Simulation summary

According to rev-vdW-DF2, solid Ca(C9H23N3)(C2H12B2N)2 (C9H23N3 has SMILES CN(C)CCN(C)CCN(C)C, C2H12B2N has SMILES [BH3-][N+]([BH3-])(C)C) (molecular solid, space group: P21/c, formula units per primitive cell: 4, packing: hypothetical, from the Ba analog) (remark: this method missed its lab check on differences between like compounds; this functional's sublimation energies depend on the pseudopotentials) has a static sublimation energy (no vibrations) of 147.9 kJ/mol, a sublimation enthalpy at 298 K (estimated as the static energy minus 2RT) of 142.9 kJ/mol, an energy to separate the crystal into unrelaxed molecules of 157.2 kJ/mol and an energy change of a free molecule on relaxing from its shape in the crystal of -9.3 kJ/mol.
At the PBEsol on r2SCAN+rVV10 geometries level, an unsupported (0001) nanosheet of 7 cation layers taken from the wurtzite polymorph of ZnO (P6_3mc) (2×2 cell, with 2 × (OH⁻ added on the positive face and H⁺ added on the negative face), doped with 2 N for O and 1 O vacancy per 36 Å² cell, dopants in the outermost cation layer at the polarization's negative face) (remark: the same calculation in r2SCAN+rVV10 missed its lab check; unsure, as the film's gap is nearly or fully closed in r2SCAN+rVV10 with the dopants in the middle) shows a segregation energy from the film's middle (negative if favorable) of -1.170 eV per N.
At the rev-vdW-DF2//r2SCAN+rVV10 level, the etch step (*Si)(*SiH)2SiI + I2(g) → (*Si)(*SiH)SiI2 + *SiHI (I2 breaking the Si-Si chain bond) on H-Si(110) surface with each top Si atom singly terminated (computational cell spanning 1.25 nm² in the surface plane) (remark: r2SCAN+rVV10 missed its lab check on barriers; a lower path may exist) shows an activation barrier (from the adsorbed state) of 2.39 eV, a transition-state energy (relative to the separated reactants) of 1.89 eV and a reverse barrier of 0.55 eV.
At the r2SCAN+rVV10//rev-vdW-DF2 level, the reaction Ru(CH2CHCHCH2)(PhEt)* → Ru(CH2CHCHCH)(PhEt)* + H* on Ru(0001) precovered with 5.0 O per nm² (1.59 nm² cell, PhEt: ethylbenzene) (remark: the same calculation in rev-vdW-DF2 missed its lab check on clean surfaces' barriers; a pose with a barely broken bond is lower; an adsorbed state may be short-lived) shows an activation barrier from the adsorbed reactant of 0.70 eV.
At the HSE06 ΔSCF on r2SCAN+rVV10 geometries level, a surface Al atom (bonded to 3 O, and to N of the adsorbate; 0.5 Å above the adsorbate-free surface's top heavy atom) beside the adsorbed product of the step SiH3* → SiH2* + H* (earlier: SiH3(NiPr2) dissociates at its bond to NiPr2) on clean α-Al2O3(0001) slab (surface coverage 0.73 nm⁻²) (remark: its lab check passed, but had no case like this; the product may have lower forms) shows a core-level Al 2p3/2 binding-energy shift (relative to the substrate's own line) of -0.28 eV.
According to HSE06 on r2SCAN geometries, Ge (Fd-3m) with V on 1.56% of the Ge sites (6.8×10²⁰ cm⁻³) (periodic array of neutral dopants, at the undoped r2SCAN lattice, no spin-orbit coupling, conduction band edge taken at L) (remark: not checked against measurements) has a mean energy of the lowest majority-spin V d level in the conduction band (above the valence band edge) of 0.910 eV, a bottom of the lowest majority-spin V d level in the conduction band (above the valence band edge) of 0.910 eV, a top of the lowest majority-spin V d level in the conduction band (above the valence band edge) of 0.910 eV, a filling of the lowest majority-spin V d level in the conduction band of 0.0 % and a share on V of the lowest majority-spin V d level in the conduction band of 26 %.
According to HSE06 on r2SCAN geometries, an O atom (of a hydroxyl; neighbours In at 2.14 Å (which has 6 O), In at 2.25 Å (6 O), In at 2.30 Å (6 O); H at 0.989 Å; 0.99 Å from the defect) at interstitial H (charge +1; as a hydroxyl; nearest metals In at 2.4 Å, In at 2.6 Å, In at 2.7 Å, In at 2.8 Å and In at 3.1 Å) in amorphous indium gallium zinc oxide with an atomic ratio of In:Ga:Zn = 10:1:1 (remark: such values missed their lab check; a learned potential made the glass; the sign means little, as η is near 1) has a quadrupole coupling C_Q of ¹⁷O of 5.02 MHz and a field-gradient asymmetry η of 0.93.
At the r2SCAN+rVV10 level, SnS2 (P-3m1) (1T polytype, in shear on (0001) along [-1100], other stresses relaxed) (remark: the indices depend on the axes' setting, which may be turned 180° about c from the usual one) shows a strain energy (at 14% shear strain) of 12.5 meV/atom and a strain energy (at 17.5% shear strain) of 16.8 meV/atom.
According to r2SCAN, an In atom (with a share of the trapped electrons; neighbours O at 2.11, 2.17, 2.22 and 2.31 Å; nearest metal In at 2.84 Å; 2.1 Å from the defect) at an O vacancy with one H 2.9 Å away (charge -1; as H on metal; the missing O was bonded to 2 Ga and 1 Zn; the metals nearest to the vacant site are In at 2.1 Å, In at 2.1 Å, Zn at 2.2 Å, Zn at 3.3 Å and Ga at 3.4 Å) in amorphous indium gallium zinc oxide with an atomic ratio of In:Ga:Zn = 2:1:2 (remark: not checked against measurements; a learned potential made the glass; it may ionize in a larger cell; metals trap two of the electrons, and in HSE06 such forms are almost never as stable as charge +1; includes a lasting rearrangement of the glass; without the cell's charged background, about 0.2 eV higher per unit of positive charge; with the core hole its sign may differ) has an initial-state In 1s binding-energy shift (relative to its element's mean in the defect-free film) of 0.41 eV and an initial-state In 1s binding-energy shift (relative to the same atom without the defect) of 0.30 eV.
At the r2SCAN molecular dynamics level, the recoil ejection of AlCl from the surface of pristine Al(111) after an uptake of 14.5 Cl atoms nm⁻² (kick along the outward normal to the group fragment of 1 Al and 1 Cl as a whole with ligands that it shared with its neighbours, which has 8 Al-Al and 1 Cl-Al bonds to the surface and whose Al lies 5.68 Å below the highest atom, 0.83 nm² cell at 0 K, one trajectory after a recoil of 11.31 eV, the departing fragment being the kicked atoms with any ligands that hung on them, less any that have broken away) shows a rise of the departing fragment (at 114.27 fs) of 3.51 Å, a rise of the departing fragment (at 183.5 fs) of 4.01 Å, a rise of the departing fragment (at 231.84 fs) of 4.55 Å, a rise of the departing fragment (at 266.79 fs) of 5.05 Å, a rise of the departing fragment (at 305.74 fs) of 5.55 Å and a rise of the departing fragment (at 344.7 fs) of 6.04 Å.
At the HSE06 on r2SCAN geometries level, InAlP2 (P-4m2) at a substitutional Ge doping level of 1.4×10²¹/cm³ (12.5% of Al positions) (ordered alloy, periodic dopants in charge state q = 0, undoped lattice parameters from r2SCAN, w/o SOC) (remark: not checked against measurements; one dopant per cell can't show mixed charge states) shows a number of free carriers per dopant in the host's bands of 0.00.
At the rev-vdW-DF2//r2SCAN+rVV10 level, the etch step (*Ge)3Ge(CH3) + H2O(g) → (*Ge)2Ge(CH3)(OH) + *GeH (H2O breaking the Ge-Ge back bond) on Ge(111), with one H on each top Ge atom (1.25 nm² cell) (remark: not checked against measurements) shows an adsorption energy before reaction (negative if bound) of -0.12 eV and a reaction energy (from the separated reactants to the product) of 0.99 eV.
At the r2SCAN+rVV10 on rev-vdW-DF2 geometries level, an ordered monolayer of the phosphonic acid C11H23O3P (R-PO(OH)2 → RPO3H* + H*, R = undec-10-enyl, H* on a surface anion) on clean AlN(10-10) (remark: not checked against measurements; a small difference, which magnifies errors; at one density or more, protons moved, so the layer isn't quite the equation's product) shows a reaction energy per added molecule (on going from 2.59 to 3.24 per nm², negative if favourable) of -8.0 eV.
At the TASK on r2SCAN geometries level, InGaZnO4 (R3m) containing 1.4×10²¹ cm⁻³ of Lu_Ga defects (11.1% of Ga sites) (gallium and zinc occupying different crystal layers, neutral dopant superlattice, r2SCAN cell parameters of the undoped host, SOC excluded) (remark: not checked against measurements) shows a computed band gap of the undoped host of 2.672 eV and a computed gap between the doped cell's filled and empty bands (at the sampled k-points) of 2.779 eV.
According to r2SCAN, an O atom (bonded to 2 Ga and 1 Zn; 3.56 Å from the defect) at interstitial H (charge +1; as a hydroxyl; nearest metals Zn at 2.5 Å, Ga at 2.5 Å, Ga at 2.6 Å, Zn at 2.6 Å and Ga at 2.7 Å) in amorphous indium gallium zinc oxide with an atomic ratio of In:Ga:Zn = 1:4:1 (remark: not checked against measurements; a learned potential made the glass; without the cell's charged background, about 0.2 eV higher per unit of positive charge; with the core hole its sign may differ) has an initial-state O 1s binding-energy shift (relative to its element's mean in the defect-free film) of 0.07 eV and an initial-state O 1s binding-energy shift (relative to the same atom without the defect) of 0.12 eV.
According to ωB97X-D3(BJ), the gas-phase Ru(C6H6) + PH3 → RuH(C6H6)(PH2) oxidative addition transition state (along the singlet reaction coordinate) has a magnitude of the imaginary frequency of 176 cm-1 and a total Hirshfeld charge on the first reactant's atoms of 0.03 e.
At the r2SCAN+rVV10 level, one H2O molecule in amorphous ZrSiO4 (at one cell's bottleneck, in a ring of 2 Zr, 4 Si and 6 O atoms, centred 2.05 Å from the nearest atom of the undisturbed glass, closest contact H to O 1.90 Å, at the transition state) (remark: a learned potential made the glass; bonds of the glass change; for the intact gas, which may also react with the glass; one of the path's saddles is unconfirmed, so the barrier may be too low; a lower path may be missing) shows a Bader charge of the molecule of 0.01 e, a longest bond length in the molecule of 0.975 Å, a largest displacement of an atom of the glass of 0.52 Å and a strain energy of the glass of 0.94 eV.
According to detailed balance with unit sticking on optB88-vdW//rev-vdW-DF2, Al(iPr-amd)Cl2 adsorbed on Al/Cu-terminated θ-CuAl2(101) (iPr-amd: N,N'-diisopropylacetamidinate) (remark: the same calculation in rev-vdW-DF2 missed its lab check on binding energies) has a log10 of the desorption rate constant in s⁻¹ (200 °C) of 7.1, a log10 of the desorption rate constant in s⁻¹ (300 °C) of 9.2 and a log10 of the desorption rate constant in s⁻¹ (400 °C) of 10.7.
At the r2SCAN molecular dynamics level, the recoil ejection of Hf from the surface of reconstructed m-HfO2(001) with S_O substitutions at 0.9 nm⁻², introduced after reconstruction of the bare surface (Hf given 15.38 eV along the outward surface normal, 5 Hf-O and 1 Hf-S bonds to the rest of the surface, Δz = 0.88 Å below the highest atom, 1.06 nm² cell, 0 K, single run) (remark: may be off, as the trajectory didn't conserve energy well) shows an angle of its flight from the normal (as the HfO2 comes clear) of 9 degrees, a kinetic energy of its lateral motion (as the HfO2 comes clear) of 0.03 eV, a kinetic energy of its rotation and vibration (as the HfO2 comes clear) of 0.88 eV, a kinetic energy of the slab (as the HfO2 comes clear) of 1.53 eV and a largest displacement in the slab (as the HfO2 comes clear) of 1.84 Å.
At the r2SCAN-D4/SMD//B3LYP-D4 level, aqueous Ge–Ge bond scission in the Ge model cluster GeH2(GeH3)–GeH3 by HF (with 4 extra water molecules treated explicitly, 1 mol L⁻¹ etchant, direct pathway involving no adduct) (remark: this method missed its lab check) shows a Gibbs energy of the reactant complex relative to the separated reactants (25 °C) of 27.3 kJ/mol and a Gibbs energy of the product complex relative to the separated reactants (25 °C) of 43.6 kJ/mol.
At the r2SCAN+rVV10 level, the reaction Si-Si + H2S → Si-SH + H-Si of one molecule with one Si-Si bond in amorphous SiC:H dielectric whose H atomic fraction is 42% (represented by Si40C44H60) (one site selected for a low-lying transition state, d(Si–Si) = 2.4 Å, attacked Si with 3 C and 1 Si neighbors, leaving Si with 3 C and 1 Si, ∠ at the latter = 96°, 101° and 118° from this bond) (remark: this method missed its lab check on reaction energies; the glass is a bond-switching model; other bonds change too) shows a free energy of reaction (each gas at 1 bar, 25 °C) of 0.80 eV, a free energy of reaction (each gas at 1 bar, 400 °C) of 1.43 eV and a free energy of reaction (each gas at 1 bar, 900 °C) of 2.23 eV.
At the r2SCAN+rVV10 level, (La, H)-codoped HfO2 in the antipolar Pbca structure (6.25% cation and 3.12% anion substitution, respectively) (zero stress, one Hf30La2O62H2 special quasirandom structure (SQS)) (remark: not checked against measurements) shows a computed band gap (counting any defect levels) of 4.58 eV.
According to HSE06 band edges on the r2SCAN+rVV10 line-up, a shorted capacitor of wurtzite Al0.67Sc0.33N (0001) between Ti-ended TiN(111) electrodes (8 cation planes thick, ordered alloy with zigzag chains of the rarer cation, rock-salt TiN strained to fit the film, abrupt single-domain model, with 1/3 H added for each outermost cation at its top interface, polarized toward the top interface) (remark: this method missed its lab check; the electrode is strained by up to 5.6%) has an electron barrier (interface that the polarization points away from) of 1.05 eV, an electron barrier (interface that the polarization points toward) of 1.80 eV, a hole barrier (interface that the polarization points away from) of 3.24 eV and a hole barrier (interface that the polarization points toward) of 2.48 eV.
According to r2SCAN+rVV10, the Rh(111)/wz-Al0.86Sc0.14N(0001)/Rh(111) heterostructure under short-circuit conditions (single-domain film of 8 cation layers, minority cations ordered in zigzag chains, sharp interfaces, fcc Rh electrodes strained to the film lattice) (remark: not checked against measurements) has a lower principal strain of the electrode to fit the film (positive if tensile) of 4.0 % and a higher principal strain of the electrode to fit the film (positive if tensile) of 4.3 %.
According to ωB97M-V/SMD//B3LYP-D4, hydrolysis of Si(OSiH3)2(OH)–OH (a cluster mimicking SiO2) at the Si–O bond promoted by H3PO4(aq) (3 added explicit waters, c(etchant) = 1 mol/L, along the associative path) (remark: this method missed its lab check) has a Gibbs energy barrier at 25 °C (largest rise from the reactants or any minimum reached first) of 80.6 kJ/mol, a log10 of the Eyring rate per bond in s⁻¹ (25 °C, 1 mol/L of etchant) of -1.3 and a log10 of the second-order Eyring rate constant per bond in L mol⁻¹ s⁻¹ (25 °C, dilute limit) of -1.3.
According to LAK on r2SCAN geometries, the 4H polytype of SiC (P6₃mc) in which titanium occupies 1.56% of the carbon sites (7.6×10²⁰ dopants per cm³) (ordered array of neutral impurities on quasi-cubic (k) sites, 4 nearest-neighbor Si, pure host's r2SCAN lattice, local symmetry C1h, spin-orbit coupling neglected) (remark: not checked against measurements) has a shift on doping of the fourth-lowest level into which the conduction band edge splits of 0.319 eV and a spectral weight of the fourth-lowest level into which the conduction band edge splits of 21 %.
At the rev-vdW-DF2 level, the band of the Si-O stretch of OH bonded to Si (mixed with the motion of the slab's own bonds; the lower in wavenumber of 2 such; 4 modes per cell) at the reacting site before the step O-H* + Hf(NEtMe)4 → O-Hf(NEtMe)3* + HNEtMe on amorphous SiO2 slab bearing 4.1 OH per square nanometer of surface (cell covering 1.5 square nanometres) (remark: such values missed their lab check in r2SCAN+rVV10; one small patch, and a learned potential made the glass) shows a harmonic wavenumber (intensity-weighted mean) of 935 cm-1.
According to HSE06, a Ge vacancy near the interface of pseudomorphic Si on Si0.75Ge0.25(001) (2.1 Å into the Si0.75Ge0.25 from interface 1, site bonded to 4 Si) (remark: one site in one model; this method missed its lab check) has an isotropic Si-29 hyperfine coupling of the atom with the most spin (charge state +1) of -272.7 MHz.
According to PBE0-D3(BJ)/SMD//B3LYP-D4, the aqueous cleavage of the Si-Ge bond of SiH2-Ge on an edge of a ten-atom cage cut from silicon and capped with H, as on a (100) face, with Si elsewhere (a cluster model of SiGe) by HF (3 further explicit waters, etchant at 1 mol/L, associative path) (remark: this method missed its lab check; no saddle was found, so a constrained structure stands in for it) has a Gibbs energy of the second transition state relative to the separated reactants (Si-Ge breaks, 25 °C) of 102.6 kJ/mol.
According to r2SCAN+rVV10 on rev-vdW-DF2 geometries, an ordered monolayer of the carboxylic acid C7H6O2 (R-COOH → RCOO* + ½ H2, R = phenyl) on Rh(111) (clean surface) (surface density 4.02 molecules per nm², 2 in each cell) (remark: this kind of calculation missed its lab check; such changes were mostly too negative) has a change in work function on coating of -1.62 eV.
According to r2SCAN, vacancy-mediated Ca diffusion in Ti2CN (I4_1/amd) (ordered alloy, substitutional on the Ti site, paired with a Ti vacancy) (remark: this method missed its lab check; diffusion in real samples may be far faster) has an activation energy of diffusion with equilibrium vacancies (against bulk Ti) of 10.03 eV.
At the r2SCAN level, an In atom (bonded to 6 O; 3.94 Å from the defect) at an O vacancy (charge 0; the missing O was bonded to 2 In and 2 Zn; nearest metals Zn at 1.5 Å, In at 1.9 Å, In at 2.0 Å, Zn at 2.9 Å and Zn at 3.5 Å) in amorphous indium gallium zinc oxide with an atomic ratio of In:Ga:Zn = 5:1:3 (remark: not checked against measurements; a learned potential made the glass; the structure isn't a minimum in HSE06; with the core hole its sign may differ) shows an initial-state In 1s binding-energy shift (relative to its element's mean in the defect-free film) of -0.09 eV and an initial-state In 1s binding-energy shift (relative to the same atom without the defect) of -0.06 eV.